Simulation summary

NiSi2 (nickel disilicide) (space group Fm-3m), Be dissolved, Δμ_i ≤ 0 and vacancy E_f ≥ 0 as the only bounds on the rich limits, no limits from other compounds by PBEsol on r2SCAN geometries (remark: the same calculation in r2SCAN missed its lab check; this route is in doubt) → equilibrium activation energy of diffusion by Si vacancies, from its most stable site (Ni-rich) 1.59 eV, equilibrium activation energy of diffusion by Si vacancies, from its most stable site (Si-rich) 2.27 eV
NiSi (nickel monosilicide) (space group Pnma), Ir dissolved, Δμ_i ≤ 0 and vacancy E_f ≥ 0 as the only bounds on the rich limits, no limits from other compounds by PBEsol on r2SCAN geometries (remark: the same calculation in r2SCAN missed its lab check; this route is in doubt) → equilibrium activation energy of diffusion by Si vacancies, from its most stable site (Ni-rich) 3.01 eV, equilibrium activation energy of diffusion by Si vacancies, from its most stable site (Si-rich) 6.55 eV